RPBE on r2SCAN geometries run on AlNi in Pm3̄m, vacancy-assisted Ga migration, substituting for Al, as a complex with a vacant Al site (remark: not checked against measurements) finished: vacancy–solute binding energy, positive for attraction = 0.10 eV